DFT results

Sc3RhCu2 (space group P-3m1), (10-10) surface, 3.9 Å film
functional: DFT-HSE06
calculated band gap: 0.00 eV

tetragonal Ir4Co (space group I4/m)
functional: DFT-r2SCAN
density of states within about 0.4 eV of the Fermi level: 0.913 states/eV per atom
spin polarisation near the Fermi level: -11.34 %
largest spin moment on one atom: 1.979 μB

tetragonal Sr4YTe5 (1 1 0) surface (space group I4/m), t_film = 7.2 Å
functional: DFT-r2SCAN
surface energy: 0.53 J/m2

monoclinic Fe2Pd8Al (1 0 0) surface (space group C2/m), t_film = 6.6 Å
functional: GAM
net moment: 0.77 μB/atom

trigonal RuAgCu2 (11-20) surface (space group P3m1), t_film = 5.3 Å
functional: BEEF-vdW
calculated band gap: 0.00 eV

tetragonal SrLa2Ag (1 1 0) surface (space group P4mm), t_film = 8.0 Å
functional: DFT-r2SCAN
mean distance to the nearest neighbour: 3.274 Å
distance between the film's outermost nuclei: 5.826 Å
shortest distance between two atoms: 3.124 Å

rhombohedral CoNi3 (11-20) surface (space group R-3m), t_film = 3.7 Å
functional: DFT-r2SCAN
calculated band gap: 0.00 eV

ε-Ti2N (space group P42/mnm), (110) surface, 13.9 Å film
functional: DFT-r2SCAN
mean distance to the nearest neighbour: 2.049 Å
distance between the film's outermost nuclei: 13.03 Å
shortest distance between two atoms: 1.986 Å

SrCa2Cu9 (space group C2/m), (100) surface, 8.4 Å film
functional: r2SCAN+D3(BJ)
surface energy: 1.29 J/m2

rhombohedral Y2Pt6Si (0001) surface (space group R-3m), t_film = 5.8 Å
functional: DFT-r2SCAN
mean distance to the nearest neighbour: 2.499 Å
distance between the film's outermost nuclei: 3.386 Å
shortest distance between two atoms: 2.372 Å

hexagonal MgHgI2 (space group P6_3/mmc)
functional: DFT-HSE06
lattice constant a: 4.162 Å
lattice constant c: 24.58 Å

triclinic CsLiCdO2 (0 1 0) surface (space group P-1), t_film = 16.9 Å
functional: BLYP+D3(BJ)
calculated band gap: 1.56 eV

MgBe3C4N8 (space group I222)
functional: DFT-HSE06
calculated band gap: 5.14 eV

tetragonal YCoAl5 (space group P4/mmm)
functional: PET-OMat-S (machine-learned potential)
energy of formation: -0.47 eV/atom

Mg3Cd5Te8 (space group Pm), neutral Mg vacancy (site 1 of 3), 32-atom cell
functional: DFT (LDA)
remark: doubtful
net spin moment of the cell: 0.202 μB
largest spin moment on one atom: 0.048 μB

tetragonal Ti4ZnGe7 (space group I-4m2), neutral antisite Ge on the Ti sublattice (10-fold site), pure-element reservoirs, 48-atom supercell
functional: DFT (LDA)
remark: doubtful: it includes the strain energy of another functional's geometry
defect formation energy: 3.54 eV

Lu2NbVO8 (space group I-4m2)
functional: DFT-HSE06
density: 6.366 g/cm³
mean distance to the nearest neighbour: 1.847 Å
lattice constant a: 7.110 Å
lattice constant c: 6.417 Å
mean distance from V to its 4 nearest neighbours: 1.701 Å
mean distance from Nb to its 4 nearest neighbours: 1.828 Å

hexagonal MnCuGa (space group P-6m2)
functional: AM05
net moment: 0.95 μB/atom

L12 FePd3 (3 1 1) surface, t_film = 3.5 Å
functional: MEAM (force field)
surface energy: 1.86 J/m2

monoclinic In2Ga2S3Se3 (space group Cm), neutral Ga self-interstitial, pure-element reservoirs, 30-atom supercell
functional: r2SCAN+rVV10
remark: doubtful: it includes the strain energy of another functional's geometry
defect formation energy: -0.02 eV

Hf2Zr3C5 (space group C2/m), (100) surface, 4.7 Å film
functional: DFT-PBEsol
work function: 3.68 eV

AuInTe2 (space group I-42m)
functional: DFT-HSE06
volume: 35.5 Å³/atom

monoclinic GaTaO4 (1 0 0) surface (space group C2/m), t_film = 18.0 Å
functional: HSE03
ionization energy: 5.53 eV

Li2BaMg2Si2 (space group R-3m), Ga substituting for Li, 1 in 14
functional: DFT-HSE06
density of states within about 0.4 eV of the Fermi level: 0.083 states/eV per atom